First-principles data

| crystal | case | method | remark | result |
|---|---|---|---|---|
| ReCl3⁻ formation by electron attachment to gas-phase ReOCl3 with loss of a neutral oxygen atom | - | B2GP-PLYP-D3(BJ)//ωB97X-D3(BJ) | not checked against measurements; a ground state's spin is unsure | thermodynamic threshold energy at 0 K 4.22 eV |
| gas-phase dissociative ionization e⁻ + pyrrolidine → NC4H8 + H⁺ + 2 e⁻ | - | ωB97M-V//ωB97X-D3(BJ) | - | thermodynamic threshold energy at 0 K 17.28 eV |
| bare C54-phase TiSi2(001) | C atom (in C8H21N2Si; bonded to N and 3 C; one of 2 alike) of reacted SiH2(NHtBu)2 (split into C8H21N2Si (on Si and Ti) and H (on Si)), coverage 0.64 per nm² | r²SCAN ΔSCF on r²SCAN+rVV10 geometries | not checked against measurements; the thin slab distorts; the surface is metastable, as it has a lower form; other products may be lower; the hole is probably overscreened in this small cell | core-level C 1s binding-energy shift (relative to C bonded to N and 3 C in gaseous SiH2(NHtBu)2, after adding the adsorbate-free surface's work function) -0.78 eV; final-state (screening) part of the C 1s shift (relative to C bonded to N and 3 C in gaseous SiH2(NHtBu)2, after adding the adsorbate-free surface's work function) -1.77 eV |
| gas-phase reaction Ti(NMe2)3(NEt2) → Ti(NHEt)(NMe2)3 + C2H4 | - | PBE0-D3(BJ) | - | transition-state imaginary wavenumber (magnitude) 885 cm^-1; interatomic distance between carbon and hydrogen in the transition state, for the bond that breaks 1.717 angstrom; interatomic distance between nitrogen and carbon in the transition state, for the bond that breaks 1.544 angstrom; transition-state N-H bond length (bond being formed) 1.143 angstrom |
| gas-phase dissociative ionization e⁻ + SiEt(OMe)3 → SiEt(OMe)2 + OCH3⁺ (rearranged) + 2 e⁻ | - | r²SCAN-D4//ωB97X-D3(BJ) | not checked against measurements | thermodynamic threshold energy at 0 K 12.32 eV |
| individual Mo adatom on Cu(100) at +3% (tensile) in-plane biaxial strain | - | transition-state theory on r²SCAN+rVV10 | not checked against measurements; the prefactor is assumed, and may be tenfold off | exchange rate per path with a surface atom at 25 °C 130 s⁻¹; exchange rate per path with a surface atom at 100 °C 15000 s⁻¹; exchange rate per path with a surface atom at 250 °C 3.6e+06 s⁻¹; exchange rate per path with a surface atom at 400 °C 7.3e+07 s⁻¹ |
| deprotonation of [TaF2(OH)3(H2O)] to [TaF2(OH)4]⁻ and H⁺ in aqueous solution | - | PBE0-D3(BJ)/SMD//B3LYP-D4 with 12 explicit outer waters | the same calculation in ωB97M-V/SMD missed its lab check; the method's mean absolute error on like measurements is 2.2 log units | dissociation constant (pKa, 25 °C) 4.3 |
| zincblende AsGa | phosphorus dopant on a gallium site (PGa), charge +1, 1 unpaired electron | hybrid DFT (HSE06) | from a small supercell, whose images affect the defect strongly | nearest-neighbor P–As distance 2.44 angstrom; bond-stretching force constant k between P and its nearest As neighbor 4.6 eV/Å²; interatomic distance r between P and its 2nd–4th closest As atoms 2.45 angstrom; bond-stretching force constant between phosphorus and each of its 2nd to 4th closest arsenic atoms 3.0 eV/Å² |
| the aqueous cleavage of the Sn-O bond of Sn(OH)3-OSn(OH)3 (a cluster model of SnO2) by OH⁻ | no further explicit waters, etchant at 1 mol/L, hydrolysis | LC-ωPBE-D3(BJ)/SMD//B3LYP-D4 | this method missed its lab check; includes the metal's uptake of water; the metal may hold too few waters; with so few waters the separated reactants lie too high, so the etchant seems too reactive; forms with a further bridge, which can be much lower, were left out | ΔG_RC relative to isolated reactants (T = 25 °C) -118.6 kJ/mol; Gibbs energy of the activated complex for tin–oxygen bond rupture minus that of the isolated reactants at 25 °C -17.5 kJ/mol; relative Gibbs energy of the post-reaction complex (25 °C, separated reactants as zero) -32.7 kJ/mol |
| N4Si3 | recoiling N atom, β-Si3N4 structure, off the threefold axes, bonded to 3 Si, 182-atom cell at 0 K, kicked along [0.1 -0.05 -0.05 1], 38° from pointing at a bonded neighbour, on a line that passes 1.1 Å from the Si atom 1.4 Å ahead, one trajectory after a recoil of 20.6 eV | r²SCAN molecular dynamics | - | time of maximum potential energy 43.8 fs; recoil atom displacement at peak potential energy 2.47 angstrom; minimum N–N distance reached in the cell 1.35 angstrom; minimum N–Si distance reached in the cell 1.32 angstrom; minimum Si–Si distance reached in the cell 2.54 angstrom |
| gas-phase reaction Sc(OEt)3 → Sc(OH)(OEt)2 + C2H4 | - | r²SCAN-D4//PBE0-D3(BJ) | not checked against measurements | enthalpy of activation, ΔH‡, at T = 298 K for one step 262.4 kJ/mol |
| Al(CH3)3F(a) → Al(CH3)3(a) + F(a) on the Mo(111) facet | - | harmonic transition-state theory on rev-vdW-DF2 | this method missed its lab check on barriers; the saddle is mainly another motion than the bond's breaking | log10 of the rate constant of the forward reaction in s⁻¹ at 200 °C 10.6; log10 of the rate constant of the forward reaction in s⁻¹ at 300 °C 10.9; log10 of the rate constant of the forward reaction in s⁻¹ at 400 °C 11.1; base-10 logarithm of the per-site reverse rate constant in s⁻¹ at 300 °C and unit coverages 1.0 |
| a-SiO2 surface at a coverage of 4.1 F nm⁻² | etch step (*O)2SiF2 + CF3(g) → (*O)SiF2(CF3) + *O• (CF3• breaking the Si-O back bond, from the Si side), at a site with one Si that starts bonded to F at 1.56, F at 1.58, O at 1.60 and O at 1.61 Å, whose 1.61 Å bond breaks, 1.45 nm² cell | r²SCAN+rVV10 | this method missed its lab check on barriers; a lower path may exist; one patch of a glass that a learned potential made; one site of one small amorphous model; semilocal DFT tends to lower or remove radicals' barriers; the surface is metastable, as it has a lower form | activation energy E_a with respect to the adsorbed reactant state 2.72 eV; transition-state energy minus the sum of the isolated reactant energies 2.53 eV; reverse activation energy 0.05 eV; E_a,overall (largest value of later-state energy minus earlier-state energy) 2.72 eV |
| SiBCN (amorphous, 8 at% H, model formula Si28B24N54C8H10) | one CH4 molecule, at one cell's bottleneck, in a ring of 8 Si, 3 B and 11 N atoms, centred 1.61 Å from the nearest atom of the undisturbed glass, closest contact H to H 1.89 Å | rev-vdW-DF2 on r²SCAN+rVV10 geometries | not checked against measurements; the glass is a bond-switching model; for the intact gas, which may also react with the glass | gas permeation barrier, taken as the maximum insertion energy along the easiest path through the glass with respect to the free gas 2.09 eV |
| polar orthorhombic (Pca21) HfO2 with Sn on 3.12% of the cation sites | stress-free, one quasi-random Hf31SnO64 cell, uniform polarization reversal with the polar and spacer layers swapping roles | r²SCAN+rVV10 | this method missed its lab check; real films switch at far lower fields | forward intrinsic coercive field (maximum-slope estimate from the switching path) 15.6 MV/cm; intrinsic switching field from the maximum slope of the energy path, backward 15.7 MV/cm |
| one platinum atom on a free-standing graphene sheet with a double-vacancy defect | where it lands, in a periodic sheet of 70 atoms | r²SCAN+rVV10 | - | E_vac − E_F on the atom's side 4.71 eV |
| 4H-CSi | silicon-site vacancy adjacent to a fluorine interstitial (V_Si–F_i), 4H polytype, charge -2, spin 1/2, on the quasi-cubic site of Si, about Cs symmetry, nucleus: C with 3 Si at 1.82 to 1.83 Å, with the most spin | PBEsol on HSE06 geometries | - | ¹³C isotropic hyperfine parameter a_iso 61.3 MHz; dipolar part of the ¹³C hyperfine interaction, (A∥ − A_iso)/2 46.9 MHz; Voronoi atomic spin population ρ 0.514 electrons |
| gas-phase dissociative electron attachment e⁻ + Sn(OMe)3 → Sn(OMe)2 + OCH3⁻ | - | B2GP-PLYP-D3(BJ)//ωB97X-D3(BJ) | not checked against measurements | thermodynamic threshold energy at 0 K -0.35 eV |
| gaseous Ru(chd)(CO) | name: carbonyl(1,3-cyclohexadiene)ruthenium | binary-encounter-Bethe (BEB) theory on Hartree-Fock orbitals with an ωB97M-V threshold | not checked against measurements; Hartree-Fock's electronic state may differ from DFT's | total EI cross section (50 eV) 21.3 Å²; total EI cross section (70 eV) 22.6 Å²; total EI cross section (100 eV) 22.2 Å²; total EI cross section (200 eV) 17.9 Å²; total EI cross section (500 eV) 10.7 Å²; total EI cross section (1000 eV) 6.50 Å² |
| one N atom replacing one O atom in amorphous In-Ga-Zn oxide (In:Ga:Zn atomic ratio 3:2:1) | at an O site originally bonded to Ga at 1.89 Å, Zn at 1.94 Å, In at 2.18 Å, In at 2.49 Å | hybrid DFT (HSE06) | a learned potential made the glass; not checked against measurements, and a related check on crystals missed; the RPA puts such levels lower in energy; one site in one model | (1+/1−) transition level below the conduction band 0.95 eV |
| low-density amorphous structure of InGaZnO4 at 4.75 grams per cubic centimetre | In atom (bonded to 5 O at 2.05 to 2.27 Å), defect-free, quenched sample 3 | HSE06 on r²SCAN geometries | such values missed their lab check, which had only other elements; a learned potential made the glass | ¹¹⁵In quadrupolar coupling constant C_Q -187 MHz |
| GeCl(NH2)2⁻ formation by electron attachment to gas-phase GeCl2(NH2)2 with loss of a neutral chlorine atom | - | B2GP-PLYP-D3(BJ)//ωB97X-D3(BJ) | not checked against measurements | thermodynamic threshold energy at 0 K 1.69 eV |
| the gas-phase reaction CH3C(CH2)NH2 → CH2CCH2 + NH3 | - | RPBE//PBE0-D3(BJ) | not checked against measurements | enthalpy of reaction at 298 K 101.6 kJ/mol |
| 2×1-reconstructed Si(100) with both atoms of each dimer terminated by one H apiece | bis(ethylcyclopentadienyl)ruthenium adsorbed on a full inhibitor layer of butylphosphonic acid (bound by BuPO3H2 + H* → PC4H10O3* + H2; 5.1 per nm²), 1.18 nm² cell | transition-state theory on HSE06-D3(BJ)//r²SCAN+rVV10 | not checked against measurements; with estimated vibrations | log10 of the molecular desorption rate constant in s⁻¹ at 150 °C 12.3 |